reactant complex of the gas-phase protolysis MoH2(EtCp)2 + HCl → MoH(EtCp)2Cl + H2, spin singlet by ωB97X-D3(BJ) => internuclear distance R(H–H) of the bond created by the reaction 1.67 Å, bond order (Mayer) of the H-H bond created by the reaction 0.05